First-principles data

crystal	space group	system	method	remark	result
Fe2P-type Mn2P	P-62m	(11-21) surface	RPBE	on the second side of (11−21), next to Mn	activation barrier E_a for dissociating gaseous N2 on the surface, calculated with the RPBE functional 0.70 eV; RPBE energy barrier for N2 dissociation from the molecularly adsorbed state 1.17 eV; RPBE transition-state energy for N2 dissociation 0.70 eV; final-state energy E_FS for N2 dissociation (adjacent fragments, RPBE) -1.42 eV
Ca3Lu2Ge5	Pbcm	(120) surface	DFT-r2SCAN	-	surface energy γ 0.90 J/m2
Ba3 O10 Ru1 Sn2 Sr1	No. 65	-	DFT-r2SCAN	-	cell volume per atom 14.4 Å³/atom
Ce2 Hf5 N9	No. 12	neutral point defect V_N	DFT-r2SCAN	-	change in net spin moment caused by a single vacancy 1.22 μ_B
GaAl3O6	P21/c	interstitial Au	r²SCAN, against HSE06's band edges	-	donor ionisation energy (E_C − E_D) 1.27 eV; depth of the defect's deepest level from the nearer band edge 1.27 eV; acceptor ionization energy ΔE_A from the valence band edge 4.49 eV
Ni4Ga3Ge4	R-3m	temperature: 1200	PET-MAD	-	spread in axial thermal expansivity (largest minus smallest) from 300 to 1200 K, by molecular dynamics with a foundation-model potential 2.4 10⁻⁶/K
B1 C5 Cl3 O10	No. 146	-	r²SCAN+rVV10	-	calculated bandgap 5.66 eV
Cu1 Li3 O2	No. 72	-	DFT-r2SCAN	-	formation energy -1.62 eV/atom